According to harmonic transition-state theory on r2SCAN+rVV10//rev-vdW-DF2, the reaction Me-amd* → CH3NC(CH2)NCH3* + H* on Si-terminated NiSi2(111) (Me-amd: N,N'-dimethylacetamidinate) (remark: the same calculation in rev-vdW-DF2 missed its lab check on barriers) has a log10 of the forward rate constant in s⁻¹ at 200 °C of 3.5, a log10 of the forward rate constant in s⁻¹ at 300 °C of 5.1, a log10 of the forward rate constant in s⁻¹ at 400 °C of 6.2 and a log10(k_rev/s⁻¹) at 300 °C, per site at unit coverages of 5.8.